[r2SCAN-D4//ωB97X-D3(BJ)] reactant complex of the gas-phase abstraction Rh(MeCp)(chd) + H → Rh(cyclo[C(CH2)CHCHCHCH])(chd) + H2, doublet; chd: 1,3-cyclohexadiene (remark: not checked against measurements): relative enthalpy at 298 K (vs. separated reactants) = -118.9 kJ mol⁻¹
[optB88-vdW//rev-vdW-DF2] SiClF3 on Si-terminated tetragonal MoSi2(112) (remark: the same calculation in rev-vdW-DF2 missed its lab check on binding energies): harmonic ΔG_ads at 200 °C, 10 Pa = 0.80 eV, harmonic ΔG_ads at 300 °C, 10 Pa = 1.02 eV, harmonic ΔG_ads at 400 °C, 10 Pa = 1.25 eV
[r2SCAN+rVV10] perovskite NdInO3, stress-free, space group Pnma (remark: not checked against measurements): average bond length d_av of Nd = 2.443 Å, minimum first-shell bond length R_min of Nd = 2.328 Å, Nd effective coordination number = 6.1, maximum Nd displacement from the ideal position = 0.39 Å, average bond length d_av of In = 2.161 Å, minimum first-shell bond length R_min of In = 2.148 Å
[ωB97M-V//r2SCAN+rVV10] AlCl3 adsorbed on bare tetragonal SrTiO3(001), TiO2-ended, coverage 0.83 per nm², intact (remark: not checked against measurements; partly dissociated, with a bond stretched by over 18%; the real surface's reconstruction is left out; counts from the monomer, though the vapour can be largely dimers): adsorption energy (negative if bound) = -4.16 eV